First-principles data

[r2SCAN] CdHfO3 (space group #148), on the lattice of CaHfO3: static dielectric constant = 16.6
[PBEsol] RbKMgCl4 (space group I4mm): static dielectric constant = 10.1
[r2SCAN+D3(BJ)-ATM] wurtzite MgSe, +1% biaxial strain in the (0001) plane: static dielectric constant = 6.8
[PBEsol] SrAl2Te4 (space group I422), -2.25% biaxial strain in the (001) plane, other dimensions held: static dielectric constant = 12.4
[LDA] BeO (space group P42/mnm), +4.5% uniaxial strain along [100], other dimensions held: static dielectric constant = 7.1 [measured: unstrained BeO (P63mc): static permittivity 6.6 (at 10 GHz)]
[GAM] FSSc (space group #129) (remark: doubtful): static dielectric constant = 30.9
[r2SCAN] scheelite-type CaMoO4 (space group #88), +1% biaxial strain in the (001) plane: static dielectric constant = 11.1 [measured: unstrained CaMoO4 (I41/a): static permittivity 10.79]
[r2SCAN] Ca2S5W (space group #5) (remark: doubtful): static dielectric constant = 13.1
[r2SCAN] CsRbYInO4 (space group P2/m): static dielectric constant = 14.4
[r2SCAN] Au2Cs3P2Rb (space group #6), -1.5% biaxial strain in the (001) plane (remark: doubtful): static dielectric constant = 12.8
[r2SCAN] Cd2S3Se2Zn3 (space group #44), +2% biaxial strain in the (010) plane: static dielectric constant = 9.7
[r2SCAN] Cd4MgSe5 (space group #119): static dielectric constant = 9.2
[r2SCAN] In2N4SiZn (space group #121): static dielectric constant = 11.4
[PBEsol] BaLa2HfO6 (space group R3), on the lattice of SrLa2HfO6: static dielectric constant = 17.1
[r2SCAN] La2NbAsO8 (space group I-4m2), +2% biaxial strain in the (100) plane, other dimensions held: static dielectric constant = 13.2
[PBEsol] CsCuK4O2Se (space group #123), -1.5% uniaxial strain along [001] (remark: doubtful): static dielectric constant = 8.8
[r2SCAN] AlGaO8P2 (space group #5): static dielectric constant = 4.3
[PBEsol] O2SeSrZr (space group #99): static dielectric constant = 15.5
[r2SCAN+D4] InSe (space group #58): static dielectric constant = 17.2 [measured: InSe (phase not stated): static permittivity 10.6]
[PBEsol] Al2Se4Zn (space group #111), +0.75% uniaxial strain along [110]: static dielectric constant = 9.4
[PBEsol] Ba4S7SeSi2 (space group #1): static dielectric constant = 14.2
[r2SCAN] MgSe3Ti (space group #148) (remark: doubtful): static dielectric constant = 51.4
[PBEsol] S4TeZn5 (space group #82): static dielectric constant = 9.8
[r2SCAN] tetragonal SrHfO3 (space group I4/mcm), +3% biaxial strain in the (100) plane: static dielectric constant = 47.5 [measured: unstrained SrHfO3 (Pnma): static permittivity 19 (approximate value)]
[r2SCAN] Cs3S3Sb (space group #160): static dielectric constant = 8.5
[r2SCAN] AgLaMo2O8 (space group #82): static dielectric constant = 13.0
[PBEsol] MgIn2Se4 (space group I-42m) (remark: doubtful): static dielectric constant = 10.5
[PBEsol] Ba2BeN2 (space group I4/mmm), -0.75% uniaxial strain along [100] (remark: doubtful): static dielectric constant = 43.6
[r2SCAN] Ba2Li3P3Sr (space group #155) (remark: doubtful): static dielectric constant = 20.9
[PBEsol] BeS2SeTeZn3 (space group #25) (remark: doubtful): static dielectric constant = 10.0
[PBEsol] As2Ca4ClI (space group #166): static dielectric constant = 14.4
[PBEsol] Co4Ge4Nb3Ta (space group #215): static dielectric constant = 32.3